| Formula | Symmetry | Case | Functional | Remark | Surface energy σ [J/m²] |
|---|---|---|---|---|---|
| Sr4Ga10Ge13 | I-43m | (111) surface | r²SCAN | - | 0.74 |
| RbTaN2(101) slab | No. 122 | - | r²SCAN | may be polar | 1.47 |